1. NO adsorbed on the N/Ti-terminated TiN(100) surface: detailed balance with unit sticking on RPBE//rev-vdW-DF2 (remark: the same calculation in rev-vdW-DF2 missed its lab check on binding energies) log10 k_des (s⁻¹) at 200 °C 4.1, log10 k_des (s⁻¹) at 300 °C 6.3, log10 k_des (s⁻¹) at 400 °C 7.9
2. clean W(110), reaction Hf(OiPr)4 → Hf(OiPr)3* + OiPr* (Hf(OiPr)4 = tetraisopropoxohafnium) at a full inhibitor layer of (dimethylamino)trimethylsilane (bound by SiMe3(NMe2) → SiC5H14N* + ½ H2; 2.0 per nm²), 1.48 nm² slab cell, gas phase at 10 Pa: transition-state theory on rev-vdW-DF2//r²SCAN+rVV10 (remark: not checked against measurements; the inhibitors move aside, over an unknown barrier; with estimated vibrations) log10 of the surface reaction rate constant relative to the adsorbed state, k in s⁻¹, T = 250 °C -18.9
3. 2×1 reconstruction of the clean Si(001) surface, reaction SiH2Cl2(g) → SiHCl2* + H* (dissociative adsorption) at facing atoms of two dimer rows (bare Si and bare Si), 2.36 nm² surface cell: transition-state theory on rev-vdW-DF2//r²SCAN+rVV10 (remark: r2SCAN+rVV10 missed its lab check on barriers; a state with two lone dangling bonds may have a lower, spin-polarized form) log10 k_ads→TS (k in s⁻¹) at 800 °C 11.7, log10 k_ads→TS (k in s⁻¹) at 1000 °C 11.7
4. amorphous In-Zn-O with In:Zn = 1:3, H atom (neighbours Zn at 1.73 Å (which has 4 O), Zn at 2.13 Å (5 O); nearest O at 2.12 and 2.66 Å) with the most spin in its sphere at interstitial H (charge 0; as H on metal; nearest metals Zn at 1.7 Å, Zn at 2.1 Å, Zn at 2.8 Å, Zn at 3.0 Å and Zn at 3.1 Å): HSE06 on r²SCAN geometries (remark: a learned potential made the glass; the structure isn't a minimum in HSE06; this form is never the stable one in HSE06) l = 0 component of the spin population in the atom's PAW augmentation sphere 0.256 electrons
5. Ta(HBr)(NH2)Br adsorbed on N-terminated ε-TaN(10-11): rev-vdW-DF2 (remark: this method missed its lab check) formation energy taking Ta(s), HBr(g), NH3(g) and H2(g) as the reference states -3.71 eV
6. Mo(110) with adsorbed MoO2(C2H5)Br: rev-vdW-DF2 shortest bond between an Mo atom of the adsorbate and an Mo atom of the surface 2.48 angstrom, shortest Br-Mo distance (adsorbate Br, surface Mo) 2.80 angstrom, shortest C-Mo distance (adsorbate C, surface Mo) 2.61 angstrom, shortest O-Mo distance (adsorbate O, surface Mo) 2.10 angstrom, length of the Mo–Br bond in the adsorbed state 2.65 angstrom, longest Mo–C bond in the adsorbed species 2.56 angstrom
7. amorphous In-Ga-Zn oxide (In:Ga:Zn = 2:1:2), H atom (neighbours Zn at 1.62 Å (which has 3 O), In at 2.06 Å (4 O); nearest O at 2.48 and 2.49 Å) at interstitial H (charge -1; as H on metal; nearest metals Zn at 1.6 Å, In at 2.1 Å, Zn at 2.5 Å, Ga at 2.5 Å and Zn at 3.2 Å): HSE06 on r²SCAN geometries (remark: such values missed their lab check, which had only other elements; a learned potential made the glass; usually not the lowest form at this charge; includes a lasting rearrangement of the glass) ²H quadrupole coupling constant C_Q 0.063 MHz, electric field gradient asymmetry parameter 0.29
8. PhSH adsorbed on dried amorphous SiO2, with strained, exposed Si and 1.4 free OH per nm², intact molecule, surface coverage 0.69 nm^-2: HSE06-D3//r²SCAN+rVV10 (remark: the same calculation in r2SCAN+rVV10 missed its lab check; one small patch, and a learned potential made the glass; the surface is metastable, as it has a lower form) electronic adsorption energy ΔE_ads, exothermic negative -1.24 eV